| crystal | space group | system | functional | remark | result |
|---|---|---|---|---|---|
| clean (100) surface of TiN | - | F atom (bonded to C, and to Ti of the surface) of intact adsorbed CF3, surface coverage 0.86 nm⁻² | RPBE ΔSCF on r²SCAN+rVV10 geometries | not checked against measurements | core-level F 1s binding-energy shift (relative to F bonded to H in gaseous HF, after adding the adsorbate-free surface's work function) -5.50 eV |
| amorphous In-Zn-O with In:Zn = 1:3 | - | O atom (bonded to 2 In and 1 Zn; 3.09 Å from the defect) at an O vacancy with one H 3.7 Å away (charge -1; as H on metal; the missing O was bonded to 4 Zn; the metals nearest to the vacant site are Zn at 1.3 Å, Zn at 1.7 Å, Zn at 1.7 Å, Zn at 2.8 Å and In at 3.3 Å) | r2SCAN | such values missed their lab check; a learned potential made the glass; it may ionize in a larger cell; metals trap two of the electrons, and in HSE06 such forms are almost never as stable as charge +1; includes a lasting rearrangement of the glass | quadrupole coupling C_Q of ¹⁷O 3.94 MHz; field-gradient asymmetry η 0.41 |
| amorphous In-Zn-O with In:Zn = 5:1 | - | In atom (bonded to 6 O at 2.06 to 2.45 Å), no defects, quench #5 | r²SCAN with semicore states | such values missed their lab check, which had only other elements; a learned potential made the glass | quadrupole coupling C_Q of ¹¹⁵In 321 MHz |
| interstitial C near the SiO2/4H-SiC interfaces on both polar faces (model 3) | - | 0.6 Å into the amorphous SiO2 from interface 2, the C face, (000-1), of 4H-SiC against SiO2, bonded to 1 C + 1 O at charge +2, bonded to 1 C + 1 H + 2 Si at charge -2 | HSE06 | one site in one model; includes a wider rearrangement of the stack; the defect moves or rebonds away from this site; not converged with the cell's size; this method missed its lab check; includes rebonding | vertical level above valence band of 4H-SiC (charge +1 to 0) 2.34 eV; relaxation energy after the vertical transition (charge +1 to 0) 1.48 eV; mass-weighted displacement ΔQ between the charge states (+1/0) 12.9 amu^½ Å |
| amorphous Ga-Zn-O with Ga:Zn = 1:1 | - | Ga atom (with a share of the trapped electrons; neighbours O at 1.85, 1.86 and 2.13 Å; nearest metal Ga at 2.41 Å; 2.76 Å from the defect) at interstitial H (charge -1; as a hydroxyl; nearest metals Zn at 2.2 Å, Zn at 2.5 Å, Ga at 2.7 Å, Ga at 2.8 Å and Ga at 3.0 Å) | r²SCAN ΔSCF | not checked against measurements; a learned potential made the glass; metals trap two of the electrons; without the cell's charged background, about 0.2 eV higher per unit of positive charge | core-level Ga 2p binding-energy shift (relative to its element's mean in the defect-free film) -0.70 eV |
| beta-ZrF4 (100) | - | reaction Zr(OH)3* + F* + H2O(g) → Zr(OH)4* + HF(g) at a top Zr atom (originally bonded to 6 F), surface area of 1.54 nm² per cell | ωB97M-V//r²SCAN+rVV10 | not checked against measurements | reaction energy of the ligand's uptake 0.46 eV |
| amorphous In-Ga-Zn oxide (In:Ga:Zn = 3:2:1) | - | Zn atom (bonded to 5 O; 2.98 Å from the defect) at an O vacancy (charge +2; the missing O was bonded to 2 In, 1 Ga and 1 Zn; nearest metals In at 2.4 Å, In at 2.5 Å, Ga at 2.6 Å, Zn at 2.9 Å and Zn at 3.0 Å) | LAK on r²SCAN geometries | such values missed their lab check; a learned potential made the glass | quadrupole coupling C_Q of ⁶⁷Zn 30.8 MHz |
| zinc-blende SiGe | F-43m, no. 216 | phosphorus–oxygen complex (P_Ge–O_i), an ordered alloy, charge 0, spin 1/2, about Cs symmetry, nucleus: Si with 4 Ge at 2.40 to 2.41 Å, 5.94 Å from the atom with the most spin, mean of 2 alike | r²SCAN on HSE06 geometries | this charge is never the stable one; probably depends on the cell's size; sensitive to the k-mesh; the isotropic part lacks core polarization | isotropic ²⁹Si hyperfine coupling a -21.7 MHz; axial ²⁹Si hyperfine coupling b (A∥ = a + 2b) -1.06 MHz |
| surface step RuCl(CO)3* + AlH3Cl* → RuHCl(CO)3* + AlH2Cl* on the Al/Ru-terminated (110) face of RuAl | - | - | optB88-vdW//rev-vdW-DF2 | the same calculation in rev-vdW-DF2 missed its lab check; further bonds break past the saddle | activation barrier from the separately adsorbed reactants 0.54 eV |
| a-SiO2 slab with a surface OH concentration of 4.1 per nm² | - | reaction (O)2Zr(C5H5)(NMe2)* + H2O → (O)2Zr(C5H5)(OH)* + HNMe2 (co-reactant's ligand exchange; following O-H* + ZrCp(NMe2)3 → O-Zr(C5H5)(NMe2)2* + HNMe2 and then O-H* + O-Zr(C5H5)(NMe2)2* → (O)2Zr(C5H5)(NMe2)* + HNMe2; the grafted Zr is bonded to two O of the surface), in-plane supercell area of 1.45 nm² | transition-state theory on HSE06-D3(BJ)//r²SCAN+rVV10 | r2SCAN+rVV10 missed its lab check on barriers; a higher saddle may lie on the way; one patch of a glass that a learned potential made; the reference surface relaxed to a lower form | log10 of the rate of crossing the barrier in s⁻¹ (from the gas at 1 Torr, per free site, 100 °C) 2.0; log10 of the rate of crossing the barrier in s⁻¹ (from the gas at 1 Torr, per free site, 200 °C) 2.0; log10 of the rate of crossing the barrier in s⁻¹ (from the gas at 1 Torr, per free site, 300 °C) 2.0; log10 of the rate of crossing the barrier in s⁻¹ (from the gas at 1 Torr, per free site, 400 °C) 2.0; log10 of the rate constant of crossing the barrier in s⁻¹ (from the adsorbed state, 100 °C) 3.2; log10 of the rate constant of crossing the barrier in s⁻¹ (from the adsorbed state, 200 °C) 4.8 |
| α-alumina | R-3c, no. 167 | chlorine–magnesium complex (Cl_O–Mg_Al), charge +1, spin 1/2, about C1 symmetry, nucleus: Mg with 4 O at 1.86 to 2.22 Å and 1 Cl at 2.32 Å, part of the defect, 2.62 Å from the atom with the most spin | PBEsol on HSE06 geometries | this charge is never the stable one; the isotropic part lacks core polarization | isotropic ²⁵Mg hyperfine coupling a 0.60 MHz; axial ²⁵Mg hyperfine coupling b (A∥ = a + 2b) -0.15 MHz |
| amorphous silicon oxycarbide with 9% C and no H (modelled as Si42C10O64) | - | reaction Si-O + H2S → Si-SH + H-O of one molecule with one Si-O bond, lowest found in a search over such bonds | rev-vdW-DF2 on r²SCAN+rVV10 geometries | barely checked against measurements; the glass is a bond-switching model; probably about 0.2 eV too low, to judge by coupled cluster on molecules | transition-state energy (relative to the free gas and the empty glass) 0.44 eV |
| exchange reaction MoO2Br2(g) + In(CH3)3(g) → MoO2(CH3)Br(g) + In(CH3)2Br(g) | - | - | PW6B95-D3(BJ)//ωB97X-D3(BJ) | not checked against measurements | reaction enthalpy at 298 K -52.4 kJ/mol |
| amorphous oxide with a metal composition of In:Ga:Zn = 2:1:1 | - | In atom (bonded to 7 O; 2.98 Å from the defect) at an O vacancy holding one H (charge -1; as H on metal; the missing O was bonded to 3 In and 1 Zn; nearest metals In at 1.8 Å, In at 2.1 Å, Zn at 2.2 Å, In at 2.3 Å and Ga at 3.2 Å) | r2SCAN | not checked against measurements; a learned potential made the glass; it may ionize in a larger cell; metals trap two of the electrons, and in HSE06 such forms are almost never as stable as charge +1; without the cell's charged background, about 0.2 eV higher per unit of positive charge; with the core hole its sign may differ | initial-state In 1s binding-energy shift (relative to its element's mean in the defect-free film) 0.13 eV; initial-state In 1s binding-energy shift (relative to the same atom without the defect) -0.01 eV |
| o-hafnium oxide | Pca2_1, no. 29 | titanium–hydrogen complex (Ti_Hf–H_i), charge -3, spin 1, about C1 symmetry, nucleus: Hf with 7 O at 2.04 to 2.28 Å, 3.51 Å from the atom with the most spin | HSE06 | hardly checked against measurements for such a metal; the electron may be partly the host's own; the isotropic part lacks core polarization | principal ¹⁷⁷Hf hyperfine value (smallest in size) 2.06 MHz; principal ¹⁷⁷Hf hyperfine value (middle in size) 2.25 MHz; principal ¹⁷⁷Hf hyperfine value (largest in size) 2.54 MHz |
| 4H-silicon carbide | - | pair made of a vanadium dopant on a silicon site and a carbon vacancy, 4H polytype, charge +1, spin 1, on the hexagonal site of C and the hexagonal site of Si, about C3v symmetry, nucleus: Si with 4 C at 1.88 to 1.91 Å, 5.23 Å from the atom with the most spin, mean of 6 alike | HSE06 | rough, as it's sensitive to the k-mesh; the isotropic part lacks core polarization | principal ²⁹Si hyperfine value (smallest in size) -0.18 MHz; principal ²⁹Si hyperfine value (middle in size) -0.19 MHz; principal ²⁹Si hyperfine value (largest in size) -1.68 MHz |
| hexagonal molybdenum ditelluride | - | hydrogen at an interstitial site (H_i) | HSE06 | - | zero phonon line (hole capture at charge 0) 0.75 eV; relaxation energy (hole capture at charge 0) 0.39 eV; mean phonon energy (hole capture at charge 0) 16 meV; lower bound on the Huang Rhys factor (hole capture at charge 0) 25.0; classical barrier to nonradiative capture (hole capture at charge 0) 0.08 eV; emission peak if radiative (hole capture at charge 0) 0.36 eV |
| diffusion of the pair of substitutional O and a vacancy on N sites along the (11-22) twin boundary in WC-type TaN | - | - | RPBE | not checked against measurements | segregation energy from the same defect in bulk TaN (negative if bound) -2.27 eV |
| Ru at the Σ9 (221)[1-10] symmetric tilt grain boundary in fcc Rh | - | 1.15 solute atoms per nm² | r2SCAN | this method missed its lab check | segregation energy from its most stable site in bulk Rh (negative if bound) (most stable site) -0.05 eV |
| CH3CCH(a) → CH2CCH(a) + H(a) on HfN(100)-Hf/N | - | - | harmonic transition-state theory on rev-vdW-DF2 | this method missed its lab check on barriers | log10 of the forward rate constant in s⁻¹ (200 °C) 1.8; log10 of the forward rate constant in s⁻¹ (300 °C) 3.6; log10 of the forward rate constant in s⁻¹ (400 °C) 4.9; log10 of the backward rate constant in s⁻¹ (300 °C, per site at unit coverages) 0.0; log10 of the reaction probability per collision from the gas (300 °C) 0.0 |
| AlF adsorbed on Al-terminated NiAl(100) | - | - | detailed balance with unit sticking on optB88-vdW//rev-vdW-DF2 | the same calculation in rev-vdW-DF2 missed its lab check on binding energies | log10 of the desorption rate constant in s⁻¹ (200 °C) -9.3; log10 of the desorption rate constant in s⁻¹ (300 °C) -4.9; log10 of the desorption rate constant in s⁻¹ (400 °C) -1.9 |
| gallium nitride | P6_3mc, no. 186 | interstitial O at the threading screw (c-type) dislocation, screw dislocation, b = [0001], line parallel to b, lowest-energy core configuration found, 1 defect per 10.4 Å of dislocation length | HSE06 on r²SCAN geometries | the same calculation in r2SCAN missed its lab check in Si; the core shifts or is rebuilt, so it depends on the defects' spacing | binding energy to the dislocation (positive if they attract, Fermi level 1.36 eV above the valence band) 4.22 eV; binding energy to the dislocation (positive if they attract, Fermi level 3.07 eV above the valence band) 3.48 eV |
| amorphous InGaZnO4 bearing 6.9 OH groups per square nanometer | - | surface Ga atom (bonded to 4 O, and to O of the adsorbate; 2.2 Å below the adsorbate-free surface's top heavy atom) beside the adsorbed product of the step O-InCl2* + H2O → O-InCl(OH)* + HCl (earlier: InCl3 monomer binds at O-H and loses Cl as HCl), surface coverage 0.86 nm⁻² | PBEsol ΔSCF on r²SCAN+rVV10 geometries | its lab check passed, but had no case like this; one small patch, and a learned potential made the glass; the surface is metastable, as it has a lower form; its calibration, in a metal, may not carry over; the product may have lower forms | core-level Ga 2p3/2 binding energy (from the vacuum level of the adsorbate-free surface, calibrated to one measured line) 1121.55 eV |
| a-HfO2 on a-Al2O3 | - | O vacancy (charge +2; 5.1 Å into the amorphous HfO2 from the interface; nearest its centre are Hf at 2.4 Å, O at 2.4 Å and O at 2.5 Å) in a stack | PBEsol on HSE06 geometries | atoms' shifts narrowly missed their lab check; one small model of the interface; includes a wider rearrangement of the stack | initial-state O 1s binding-energy shift caused by the defect (one atom 3.4 Å from the defect's centre) 0.31 eV; initial-state O 1s binding-energy shift caused by the defect (mean over 2 atoms 3.8 Å from the defect's centre) 0.21 eV; initial-state Hf 4f binding-energy shift caused by the defect (one atom 3.9 Å from the defect's centre) 0.41 eV |
| amorphous In-Ga-Zn oxide (In:Ga:Zn = 3:1:1) | - | O atom (bonded to 2 In and 1 Ga; to 3 In and 1 Ga without the defect; 2.47 Å from the defect) at an O vacancy holding two H (charge +2; as one H on metal and a hydroxyl; the missing O was bonded to 4 In; nearest metals In at 2.1 Å, In at 2.5 Å, In at 2.6 Å, In at 3.1 Å and In at 3.7 Å) | HSE06 on r²SCAN geometries | such values missed their lab check; a learned potential made the glass | quadrupole coupling C_Q of ¹⁷O 5.25 MHz |
| zirconium diboride | P6/mmm, no. 191 | Os_i migration | r2SCAN | not checked against measurements | migration barrier (within the (001) plane) 3.30 eV; upper bound on the migration barrier (in all three dimensions) 3.80 eV; energy of the true interstitial above the lowest form, where it takes a host atom's site 2.69 eV; migration barrier as a true interstitial, never resting on a host atom's site 0.79 eV |
| Ge(100)-(2×1) with one SH and one H coadsorbed on each dimer in a non-alternating arrangement along the row | - | Hf atom (in C6H18HfN3; bonded to 3 N, and to S of the surface) of the adsorbed product of the step S-H* + Hf(NMe2)4 → S-Hf(NMe2)3* + HNMe2, surface coverage 0.78 nm⁻² | r²SCAN ΔSCF on r²SCAN+rVV10 geometries | its lab check passed, but had no case like this; its calibration, in a metal, may not carry over; the product may have lower forms; less sure for a transition metal in a compound | core-level Hf 4f7/2 binding energy (from the vacuum level of the adsorbate-free surface, calibrated to one measured line) 20.20 eV |
| aluminum nitride | - | beryllium–carbon complex (Be_Al–C_N), charge +1, spin 1/2, about Cs symmetry, nucleus: Al with 4 N at 1.87 to 2.02 Å, 3.0 Å from the atom with the most spin, mean of 2 alike | PBEsol on HSE06 geometries | this charge is never the stable one; the isotropic part lacks core polarization | isotropic ²⁷Al hyperfine coupling a 33.3 MHz; axial ²⁷Al hyperfine coupling b (A∥ = a + 2b) 4.14 MHz |
| GaN in the flat-layer P6_3/mmc-type hexagonal structure (planarity imposed), with Sr on 25% and Ti on 25% of cation sites | - | zero external stress, random alloy modelled by one Ga24Sr12Ti12N48 SQS | r²SCAN+rVV10 | not checked against measurements | lattice constant a 3.568 Å; lattice constant c 4.847 Å |
| reaction Sc(Me-amd)3* → Sc(Me-amd)2* + Me-amd* on Al/Sc-terminated Al3Sc(111) precovered with 6.9 CH3 per nm² | - | 2.03 nm² cell, Me-amd: N,N'-dimethylacetamidinate | harmonic transition-state theory on RPBE//rev-vdW-DF2 | the layer rearranges into a higher form than its reference, and a lower one may exist; no saddle, and the path may rise further; may be too fast, as any rise to the separated fragments isn't counted | log10 of the reaction probability per collision from the gas (300 °C, if the layer doesn't block it) -50.2 |
| RuAl(110)/Pca2_1-Hf0.5Zr0.5O2(001)/RuAl(110) heterostructure under short-circuit boundary conditions | - | 8 cation planes thick, ordered alloy, CsCl-type RuAl strained to fit the film, abrupt single-domain model, polarization counted from cubic fluorite, with 1/2 O added for each outermost cation at its top interface, polarized toward the top interface, at the interface that the polarization points away from | r²SCAN+rVV10 | not checked against measurements | areal density of contacts from the film's Zr to the electrode's Ru 6.3 per nm²; shortest length of contacts from the film's Zr to the electrode's Ru 2.72 Å; mean length of contacts from the film's Zr to the electrode's Ru 3.26 Å; areal density of contacts from the film's Hf to the electrode's Ru 6.3 per nm²; shortest length of contacts from the film's Hf to the electrode's Ru 2.76 Å; mean length of contacts from the film's Hf to the electrode's Ru 3.32 Å |
| the gas-phase ion-pair formation e⁻ + SeH(NHtBu) → SeH⁻ + NHtBu⁺ (rearranged) + e⁻ | - | - | CCSD(T)//ωB97X-D3(BJ) | not checked against measurements | thermochemical threshold energy at 0 K 5.16 eV |